Calculated properties

crystal, case, method, remark, result
α-cristobalite SiO2(101) with 4.9 single silanols per nm², "etch step (*NH)(*O)2SiF + HF(g) + HF(g) → (*O)2SiF2···*NH2 + HF(g) (HF adding across the Si-N back bond, with a second HF as the proton's relay; NH in place of one of the site's O neighbours), 1.63 nm² cell", r²SCAN+rVV10, this method missed its lab check on barriers, activation barrier (from the adsorbed state) 0.52 eV; transition-state energy (relative to the separated reactants) -0.58 eV; reverse barrier (from the adsorbed products) 0.33 eV
H-covered Si(100)-(2×1) at 1 ML (one H per dimer atom), "reaction Si-H* + Ti(NMe2)4 → Si-Ti(NMe2)3* + HNMe2 (ligand exchange on a hydrogen-ended surface), lateral cell area of 1.18 nm²", RPBE//r²SCAN+rVV10, not checked against measurements; a lower path may exist, "activation barrier (from the adsorbed state) 0.71 eV; transition-state energy (relative to the separated reactants) 1.22 eV; reverse barrier (from the adsorbed products) -0.29 eV; overall barrier (largest rise from any state to a later one, desorption included) 1.50 eV"